First-principles data

We ran HSE06 ΔSCF on r²SCAN+rVV10 geometries on a C atom (in C2H6Ga; bonded to 3 H and Ga; one of 2 alike) of the adsorbed product of the step O-H* + GaMe3 → O-GaMe2* + CH4 on (101) face of alpha-cristobalite SiO2 carrying 4.9 hydroxyls per square nanometre as single silanols (coverage 0.61 per nm²) (remark: not checked against measurements; the product may have lower forms) and found that its C 1s CLS (ref.: C bonded to 3 H and Ga in GaMe3 gas) is -0.32 eV. When a C atom (bonded to 3 H and Si; one of 2 alike) of intact adsorbed SiMe2(NMe2)2 on clean monoclinic HfO2(-111) slab (coverage 0.76 per nm²) is calculated with HSE06 ΔSCF on r²SCAN+rVV10 geometries (remark: not checked against measurements; at best metastable, as a reacted form is lower), the C 1s photoemission peak shift on the binding-energy scale, taking C coordinated to 3 H and one Si in vapor-phase SiMe2(NMe2)2 as zero is 0.00 eV. We ran r²SCAN ΔSCF on r²SCAN+rVV10 geometries on a C atom (bonded to 3 H and C) of intact adsorbed Pt(MeCp)Me3 on bare Si(100) p(2×2) surface with tilted dimers (coverage 0.85 per nm²) (remark: not checked against measurements; partly dissociated, with a bond stretched by over 18%; at best metastable, as a reacted form is lower) and found that its core-level C 1s binding-energy shift (relative to C bonded to 3 H and C in gaseous Pt(MeCp)Me3) is -0.65 eV, its initial-state part of the C 1s shift (relative to C bonded to 3 H and C in gaseous Pt(MeCp)Me3) is 0.56 eV and its final-state (screening) part of the C 1s shift (relative to C bonded to 3 H and C in gaseous Pt(MeCp)Me3) is -1.21 eV. When a C atom (bonded to 3 H and Hf) of intact adsorbed HfCp2Me2 on Ru(0001), with a quarter layer of O in hcp hollows (2×2) (coverage 0.99 per nm²) is calculated with RPBE ΔSCF on r²SCAN+rVV10 geometries (remark: not checked against measurements; at best metastable, as a reacted form is lower; the hole is probably overscreened in this small cell), the core-level C 1s binding-energy shift (relative to C bonded to 3 H and Hf in gaseous HfCp2Me2, after adding the adsorbate-free surface's work function) is 0.38 eV. When a C atom (bonded to H and 2 N; C-N 1.33 Å) of intact adsorbed 1,2,4-triazole on Mo(110)-(2×1) with 0.5 ML of O in threefold hollow sites (coverage 0.89 per nm²) is calculated with PBEsol ΔSCF on r²SCAN+rVV10 geometries (remark: not checked against measurements), the core-level C 1s binding-energy shift (relative to C bonded to H and 2 N in gaseous triazole, 1.32 and 1.34 Å from its heavy neighbours, after adding the adsorbate-free surface's work function) is -1.44 eV. We ran RPBE ΔSCF on r²SCAN+rVV10 geometries on a C atom (bonded to 3 F and C; C-F 1.34 to 1.35 Å, C-C 1.53 Å) of intact adsorbed hexafluoroacetylacetone (enol) on bare Ir(111) (coverage 0.98 per nm²) (remark: not checked against measurements) and found that its core-level C 1s binding-energy shift (relative to C bonded to 3 F and C in gaseous Hhfac, 1.32, 1.34, 1.35 and 1.54 Å from its heavy neighbours, after adding the adsorbate-free surface's work function) is -2.24 eV. When a C atom (in C9H21O3Ti; bonded to 3 H and C; one of 6 alike) of the adsorbed product of the step O-H* + Ti(OiPr)4 → O-Ti(OiPr)3* + iPrOH on hydroxylated alpha-phase Al2O3 (0001) with 15.3 × 10¹⁴ bridging OH groups per cm² (coverage 0.73 per nm²) is calculated with r²SCAN ΔSCF on r²SCAN+rVV10 geometries (remark: not checked against measurements; the product may have lower forms), the core-level C 1s binding-energy shift (relative to C bonded to 3 H and C in gaseous Ti(OiPr)4) is -1.23 eV, the initial-state part of the C 1s shift (relative to C bonded to 3 H and C in gaseous Ti(OiPr)4) is -0.52 eV and the final-state (screening) part of the C 1s shift (relative to C bonded to 3 H and C in gaseous Ti(OiPr)4) is -0.71 eV. We ran PBEsol ΔSCF on r²SCAN+rVV10 geometries on a C atom (bonded to 3 H and Al; one of 3 alike) of intact adsorbed AlMe3 on (3NH2 + NH3)/AlN(0001) with one adsorbate on each top-layer Al (coverage 1.00 per nm²) (remark: not checked against measurements; the slab has an unscreened polarization field) and found that its C 1s XPS chemical shift vs. gas-phase Al(CH3)3 (its C bonded to 3 H and Al) is -2.42 eV.